First-principles data

When interstitial B in the coincidence interface between N-terminated WC-type TaN(0001) and Si-terminated CoSi2(111) (1 solute per 0.86 nm², 7:12 surface unit cell match, twist angle 10.9°, TaN strain -2.2% and -2.2%) is calculated with RPBE (remark: the same calculation in r2SCAN missed its lab check; an idealized interface, with no sites tried inside the TaN; a lower structure may exist; the clean interface may be only metastable; the conductor would break within itself first; the fracture surfaces are metastable), the Rice-Wang change in the work of separation per solute atom (negative if embrittling) (solute on the TaN fracture surface) is -0.98 eV. When N at the coincidence boundary between Mo (110) and Ti (0001) (A = 1.05 nm² per solute, coincidence lattice of 15:14 surface meshes, azimuthal rotation 0.4°, Ti strained by 1.4% and -0.6%) is calculated with PBEsol (remark: the same calculation in r2SCAN missed its lab check; an idealized interface, with no sites tried inside the Ti; the partner has distorted), the Rice-Wang change in the work of separation per solute atom (negative if embrittling) (solute on the Mo fracture surface) is 1.39 eV. We ran r2SCAN on C_i at the Σ3 (112)[1-10] STGB in CsCl-type NiAl (one segregated atom for every 0.80 nm² of boundary) (remark: not checked against measurements) and found that its Rice-Wang change in the work of separation per solute atom (negative if embrittling) (solute at its most stable site on either fracture surface) is -0.35 eV, its change in the work of separation per area (solute at its most stable site on either fracture surface) is -0.07 J/m² and its free-surface segregation energy from an interstitial site in bulk NiAl (negative if bound) (solute at its most stable site on either fracture surface) is -1.54 eV. We ran PBEsol on Si in place of Ru at the RuAl(110) / TiN(111) (Ti-terminated) coincidence interface (1 solute per 1.64 nm², 13:21 surface unit cell match, twist angle 11.3°, TiN strain 1.7% and -1.2%) (remark: the same calculation in r2SCAN missed its lab check; an idealized interface, with no sites tried inside the TiN; the conductor would break within itself first) and found that its Rice-Wang change in the work of separation per solute atom (negative if embrittling) (solute on the TiN fracture surface) is 0.11 eV. We ran r2SCAN on an atom of arsenic in place of silicon at the coherent boundary between the (001) face of C54 TiSi2 and the O-terminated (0001) face of α-quartz SiO2 (one solute in every 0.59 nm², 1:1 surface cells coincident, 0.1° twist, SiO2 lattice strained by -2.9% and -3.4%, axes ordered from a (shortest) to c (longest)) (remark: this method missed its lab check; an idealized interface, with no sites tried inside the SiO2; the host has moments that may be an artifact; the conductor would break within itself first; the fracture surfaces are metastable; the bare oxygen-rich face may have a lower form) and found that its Rice-Wang change in the work of separation per solute atom (negative if embrittling) (solute on the TiSi2 fracture surface) is -0.58 eV and its change in the work of separation per area (solute on the TiSi2 fracture surface) is -0.16 J/m². When the Ru(0001)/β-Si3N4(0001) CSL heterointerface containing B (1 solute per 1.58 nm², 25:3 surface unit cell match, twist angle 30°, Si3N4 strain 2.6% and 2.6%) is calculated with PBEsol (remark: the same calculation in r2SCAN missed its lab check; an idealized interface, with no sites tried inside the Si3N4), the Rice-Wang change in the work of separation per solute atom (negative if embrittling) (solute on the Ru fracture surface) is 0.63 eV. When hydrogen at the coincidence-lattice interface between Ru(0001) and the Ta-terminated (0001) face of WC-type TaN (1 solute per 1.01 nm², 16:13 surface unit cell match, twist angle 13.9°, TaN strain 2.2% and 2.2%) is calculated with PBEsol (remark: the same calculation in r2SCAN missed its lab check; an idealized interface, with no sites tried inside the TaN; the conductor would break within itself first), the Rice-Wang change in the work of separation per solute atom (negative if embrittling) (solute on the TaN fracture surface) is -1.21 eV. When H at the W Σ3 (111) symmetric tilt GB with [1-10] tilt axis (bcc) (one segregated atom for every 0.70 nm² of boundary) is calculated with RPBE (remark: only its sign in r2SCAN was checked against measurements), the Rice-Wang change in the work of separation per solute atom (negative if embrittling) (solute at its most stable site on either fracture surface) is -0.49 eV. We ran r2SCAN on O at the Σ13 (510)[001] symmetric tilt grain boundary in bcc Mo (one segregated atom for every 0.76 nm² of boundary) (remark: only its sign was checked against measurements) and found that its Rice-Wang change in the work of separation per solute atom (negative if embrittling) (solute at its most stable site on either fracture surface) is -1.61 eV and its change in the work of separation per area (solute at its most stable site on either fracture surface) is -0.34 J/m². We ran r2SCAN on Al at the Σ9 (221)[1-10] symmetric tilt grain boundary in fcc Cu (one solute atom per 0.77 nm²) (remark: only its sign was checked against measurements) and found that its Rice-Wang change in the work of separation per solute atom (negative if embrittling) (solute at its most stable site on either fracture surface) is -0.13 eV and its change in the work of separation per area (solute at its most stable site on either fracture surface) is -0.03 J/m². We ran PBEsol on P at the coincidence interface of Cu(111) with N-terminated WC-type TaN(0001) (one solute atom per 0.66 nm², matched at 4:3 surface cells, rotated by 30°, TaN strained by -0.6% and -0.6%) (remark: the same calculation in r2SCAN missed its lab check; an idealized interface, with no sites tried inside the TaN; the fracture surfaces are metastable) and found that its Rice-Wang change in the work of separation per solute atom (negative if embrittling) (solute on the TaN fracture surface) is -0.92 eV. When interstitial F at the coincidence interface of Al-terminated θ-CuAl2(001) with two sheets of graphene (1 solute per 1.08 nm², 3:20 surface-cell coincidence, twist 15°, graphene strain 3.5% and -0.4%) is calculated with RPBE+D4 (remark: the same calculation in r2SCAN missed its lab check; an idealized interface, with no sites tried inside the graphene), the Rice-Wang change in the work of separation per solute atom (negative if embrittling) (solute on the graphene fracture surface) is 3.26 eV. When interstitial O at the coincidence interface of Si-terminated CoSi2(111) with bcc Ta(110) (one solute atom per 1.22 nm², matched at 5:8 surface cells, rotated by 24.7°, Ta strained by 0.5% and -1.5%) is calculated with PBEsol (remark: the same calculation in r2SCAN missed its lab check; an idealized interface, with no sites tried inside the Ta; the conductor would break within itself first), the Rice-Wang change in the work of separation per solute atom (negative if embrittling) (solute on the CoSi2 fracture surface) is 1.24 eV. We ran r2SCAN on C at the Ir(111)/TaN(0001) coincidence interface with Ta-terminated WC-type TaN (1 solute per 1.02 nm², 16:13 surface unit cell match, twist angle 13.9°, TaN strain 2.7% and 2.7%) (remark: this method missed its lab check; an idealized interface, with no sites tried inside the TaN; the host has moments that may be an artifact; the conductor would break within itself first) and found that its Rice-Wang change in the work of separation per solute atom (negative if embrittling) (solute on the Ir fracture surface) is -0.17 eV and its change in the work of separation per area (solute on the Ir fracture surface) is -0.03 J/m². We ran PBEsol on S at the coincidence-lattice interface between Cu(111) and Si-terminated 3C-SiC(111) (1 solute per 0.72 nm², 13:9 surface unit cell match, twist angle 13.9°, SiC strain -1.4% and -1.4%) (remark: the same calculation in r2SCAN missed its lab check; an idealized interface, with no sites tried inside the SiC; the conductor would break within itself first; includes a transfer of charge that parted faces wouldn't have) and found that its Rice-Wang change in the work of separation per solute atom (negative if embrittling) (solute on the SiC fracture surface) is -2.50 eV. When magnesium at the coincidence-lattice interface of rhodium (111) with the aluminum-terminated (0001) face of α-phase Al2O3 (1 solute per 0.75 nm², 3:1 surface unit cell match, twist angle 30°, Al2O3 strain -2.2% and -2.2%) is calculated with PBEsol (remark: the same calculation in r2SCAN missed its lab check; an idealized interface, with no sites tried inside the Al2O3; the cell's two interfaces act on each other across the thin layer; a lower structure may exist; a lower, rearranged form isn't counted), the Rice-Wang change in the work of separation per solute atom (negative if embrittling) (solute on the Rh fracture surface) is -0.27 eV. We ran RPBE on W impurity at the Σ5 (210)[001] symmetric tilt grain boundary in face-centered cubic Rh (one segregated atom for every 0.81 nm² of boundary) (remark: only its sign in r2SCAN was checked against measurements) and found that its Rice-Wang change in the work of separation per solute atom (negative if embrittling) (solute at its most stable site on either fracture surface) is -0.20 eV. When Cl replacing Si at the coincidence heterointerface of the tetragonal polymorph of MoSi2, (110) face, and the Ti-terminated (111) face of TiN (1 solute per 0.71 nm², 4:9 surface unit cell match, twist angle 0.1°, TiN strain 0.9% and 0.6%) is calculated with r2SCAN (remark: this method missed its lab check; an idealized interface, with no sites tried inside the TiN; the conductor would break within itself first), the Rice-Wang change in the work of separation per solute atom (negative if embrittling) (solute on the MoSi2 fracture surface) is -3.38 eV and the change in the work of separation per area (solute on the MoSi2 fracture surface) is -0.76 J/m². When substitutional Ni on Si sites at the Σ11 (113)[1-10] symmetric tilt grain boundary of fluorite-type CoSi2 (one segregated atom for every 0.94 nm² of boundary) is calculated with r2SCAN (remark: not checked against measurements; the host has moments that may be an artifact; the fracture surfaces are metastable), the Rice-Wang change in the work of separation per solute atom (negative if embrittling) (solute left where the cleavage finds it) is 0.81 eV, the change in the work of separation per area (solute left where the cleavage finds it) is 0.14 J/m² and the free-surface segregation energy from a substitutional site in bulk CoSi2 (negative if bound) (solute left where the cleavage finds it) is -0.64 eV. When Ti replacing Si at the (112)[1-10] STGB in C11b WSi2 (one segregated atom for every 0.82 nm² of boundary) is calculated with r2SCAN (remark: not checked against measurements), the Rice-Wang change in the work of separation per solute atom (negative if embrittling) (solute at its most stable site on either fracture surface) is 0.35 eV, the change in the work of separation per area (solute at its most stable site on either fracture surface) is 0.07 J/m² and the free-surface segregation energy from a substitutional site in bulk WSi2 (negative if bound) (solute at its most stable site on either fracture surface) is -1.09 eV. We ran RPBE on B in the Σ7 (0001) twist grain boundary of HCP Ru (one segregated atom for every 1.33 nm² of boundary) (remark: only its sign in r2SCAN was checked against measurements) and found that its Rice-Wang change in the work of separation per solute atom (negative if embrittling) (solute at its most stable site on either fracture surface) is 0.29 eV. We ran r2SCAN on interstitial boron at the (101)/[010] symmetric tilt boundary in θ-phase CuAl2 (one segregated atom for every 0.92 nm² of boundary) (remark: not checked against measurements; a lower structure of the clean boundary exists) and found that its Rice-Wang change in the work of separation per solute atom (negative if embrittling) (solute left where the cleavage finds it) is 0.06 eV, its change in the work of separation per area (solute left where the cleavage finds it) is 0.01 J/m² and its free-surface segregation energy from an interstitial site in bulk CuAl2 (negative if bound) (solute left where the cleavage finds it) is -0.33 eV. We ran rev-vdW-DF2 on the Rh(111)/double-layer graphene coincidence interface containing O (1 solute per 0.81 nm², 13:16 surface-cell coincidence, twist 13.9°, graphene strain -1.6% and -1.6%) (remark: the same calculation in r2SCAN missed its lab check; an idealized interface, with no sites tried inside the graphene) and found that its Rice-Wang change in the work of separation per solute atom (negative if embrittling) (solute on the Rh fracture surface) is -0.28 eV. We ran PBEsol on N on an interstitial site at the (011) twin boundary in C54-structured TiSi2 (one solute atom per 1.13 nm², Miller indices for the setting with short a, intermediate b and long c) (remark: not checked against measurements; the fracture surfaces are metastable) and found that its Rice-Wang change in the work of separation per solute atom (negative if embrittling) (solute left where the cleavage finds it) is -1.44 eV. We ran r2SCAN on S substituting for Ni at the coincidence interface of NiAl(110) with bcc Ta(110) (A = 0.70 nm² per solute, coincidence lattice of 2:3 surface meshes, azimuthal rotation 0°, Ta strained by 0.1% and 0.1%) (remark: this method missed its lab check; an idealized interface, with no sites tried inside the Ta; the conductor would break within itself first) and found that its Rice-Wang change in the work of separation per solute atom (negative if embrittling) (solute on the NiAl fracture surface) is -1.05 eV and its change in the work of separation per area (solute on the NiAl fracture surface) is -0.24 J/m². We ran r2SCAN on S replacing W at the coincidence heterointerface of the tetragonal polymorph of WSi2, (110) face, and the Ti-terminated (111) face of TiN (1 solute per 0.71 nm², 4:9 surface unit cell match, twist angle 0.2°, TiN strain 1.2% and 0.4%) (remark: this method missed its lab check; an idealized interface, with no sites tried inside the TiN; the conductor would break within itself first) and found that its Rice-Wang change in the work of separation per solute atom (negative if embrittling) (solute on the TiN fracture surface) is -4.34 eV and its change in the work of separation per area (solute on the TiN fracture surface) is -0.98 J/m². When interfacial O at coincident Ir(111)/TiN(001) (1 solute per 1.02 nm², 16:11 surface unit cell match, twist angle 4.3°, TiN strain 3.6% and 0.3%) is calculated with PBEsol (remark: the same calculation in r2SCAN missed its lab check; an idealized interface, with no sites tried inside the TiN), the Rice-Wang change in the work of separation per solute atom (negative if embrittling) (solute on the TiN fracture surface) is -2.09 eV. When nitrogen interstitial at the Σ5 (310)[001] symmetric tilt GB in RuAl (CsCl structure type) (one segregated atom for every 0.84 nm² of boundary) is calculated with RPBE (remark: not checked against measurements), the Rice-Wang change in the work of separation per solute atom (negative if embrittling) (solute at its most stable site on either fracture surface) is -1.38 eV. When Mn segregant at the O-terminated Cu(111)/SiO2(0001) coincidence interface (SiO2 as α-quartz) (1 solute per 0.66 nm², 4:1 surface unit cell match, twist angle 0°, SiO2 strain 2.8% and 2.8%) is calculated with r2SCAN (remark: this method missed its lab check; an idealized interface, with no sites tried inside the SiO2; the fracture surfaces are metastable; the conductor would break within itself first; the bare oxygen-rich face may have a lower form), the Rice-Wang change in the work of separation per solute atom (negative if embrittling) (solute on the Cu fracture surface) is 0.96 eV and the change in the work of separation per area (solute on the Cu fracture surface) is 0.23 J/m². When C-doped Σ9 (114)[1-10] symmetric tilt grain boundary of fcc Ir (one segregated atom for every 1.25 nm² of boundary) is calculated with RPBE (remark: only its sign in r2SCAN was checked against measurements; the parted cell's thin grains changed as it relaxed), the Rice-Wang change in the work of separation per solute atom (negative if embrittling) (solute left where the cleavage finds it) is -0.80 eV. We ran r2SCAN on P at the coincidence interface of Ir(111) with Si-terminated 3C-SiC(111) (one solute atom per 0.77 nm², matched at 4:3 surface cells, rotated by 30°, SiC strained by 1.9% and 1.9%) (remark: this method missed its lab check; an idealized interface, with no sites tried inside the SiC; the conductor would break within itself first; includes a transfer of charge that parted faces wouldn't have) and found that its Rice-Wang change in the work of separation per solute atom (negative if embrittling) (solute on the SiC fracture surface) is -1.71 eV and its change in the work of separation per area (solute on the SiC fracture surface) is -0.36 J/m². When interstitial B at the coincidence interface of tetragonal MoSi2(110) with β-Si3N4(0001) (1 solute per 0.53 nm², 3:1 surface unit cell match, twist angle 29.9°, Si3N4 strain 3.1% and 2.8%) is calculated with PBEsol (remark: the same calculation in r2SCAN missed its lab check; an idealized interface, with no sites tried inside the Si3N4; the fracture surfaces are metastable), the Rice-Wang change in the work of separation per solute atom (negative if embrittling) (solute on the MoSi2 fracture surface) is 1.56 eV.